[r2SCAN+U] Fe2InO4 in Cm: shear modulus G = 50 GPa, modulus of elasticity = 135 GPa
[r2SCAN] NiP2O6 in #15: shear modulus G = 62 GPa, modulus of elasticity = 154 GPa
[r2SCAN+U] Ca2CuO3 in Immm: shear modulus G = 71 GPa, modulus of elasticity = 179 GPa
[r2SCAN] Co7Ge in #63: shear modulus G = 51 GPa, modulus of elasticity = 141 GPa
[r2SCAN] Ca4NiIr3O14 in #166: shear modulus G = 84 GPa, modulus of elasticity = 214 GPa
[r2SCAN+rVV10] MgAs2O6 in P-31m: shear modulus G = 95 GPa, modulus of elasticity = 236 GPa
[r2SCAN+U] Y3FeO6 in #36: shear modulus G = 66 GPa, modulus of elasticity = 172 GPa
[r2SCAN] AlPO4 in #115: shear modulus G = 76 GPa, modulus of elasticity = 191 GPa [measured: AlPO4 (berlinite, P3121): shear modulus 33 GPa (298 K, isotropic average, constant electric field)]
[r2SCAN] InAl3P4 in #215: shear modulus G = 46 GPa, modulus of elasticity = 117 GPa
[r2SCAN] MgMo2N4 in #166: shear modulus G = 208 GPa, modulus of elasticity = 505 GPa
[r2SCAN+rVV10] Mg2OF2 in #166: shear modulus G = 35 GPa, modulus of elasticity = 87 GPa
[PBEsol] Mn2GeSi in #4: shear modulus G = 134 GPa, modulus of elasticity = 332 GPa
[r2SCAN] NaCaSb in #189: shear modulus G = 25 GPa, modulus of elasticity = 61 GPa
[r2SCAN] Zr3Re3Si2B in #189: shear modulus G = 131 GPa, modulus of elasticity = 329 GPa
[r2SCAN] CaFe2O4 in R-3m: shear modulus G = 50 GPa, modulus of elasticity = 135 GPa
[r2SCAN] InMo(BO3)2 in C2/c: shear modulus G = 79 GPa, modulus of elasticity = 207 GPa
[r2SCAN] Sc3NbC2O2 in #123: shear modulus G = 159 GPa, modulus of elasticity = 383 GPa
[r2SCAN] Ti3V2Co2B12 in #71: shear modulus G = 239 GPa, modulus of elasticity = 559 GPa
[PBEsol] K2Cd2OTe2 in #139: shear modulus G = 13 GPa, modulus of elasticity = 35 GPa
[r2SCAN] Ba3Sr6La6Al6Re4O35 in #71: shear modulus G = 90 GPa, modulus of elasticity = 229 GPa
[r2SCAN] YFe2BeSi in #107: shear modulus G = 50 GPa, modulus of elasticity = 130 GPa
[PBEsol] Na3Mg3Hf6Ta2N14 in #146: shear modulus G = 146 GPa, modulus of elasticity = 353 GPa
[r2SCAN] Al2ZrO5 in #63: shear modulus G = 78 GPa, modulus of elasticity = 203 GPa
[r2SCAN+U] MgFeHfVO6 in #146: shear modulus G = 86 GPa, modulus of elasticity = 226 GPa